First-principles data

rhombohedral BaNiSe2O8 in R-3, N at the O position (3-fold site), 1 of 32 replaced; r2SCAN+rVV10; net spin moment of the cell: 9 μB; largest spin moment on one atom: 1.757 μB